Simulation summary

rhombohedral Li4HgAs2 [R-3m, No. 166]; r²SCAN; field gradient Vzz (As) 20.8 ×10²¹ V/m²; field gradient's asymmetry (As) 0.00; quadrupole coupling size (As) 156 MHz; highest NQR line (As) 78.2 MHz
PuI3 [Cmcm]; r²SCAN+rVV10; sizes of spin moments (with spin-orbit coupling, Pu) 4.76 μB; net spin moment (with spin-orbit coupling) 4.86 μB per formula unit
triclinic C10H16O4 [P-1, No. 2]; r²SCAN+rVV10; calculated least direct gap 6.03 eV
NaCl-type neptunium bismuthide; r²SCAN+rVV10; wavelength (dip in reflectance) 480 nm; reflectance (dip in reflectance) 38 %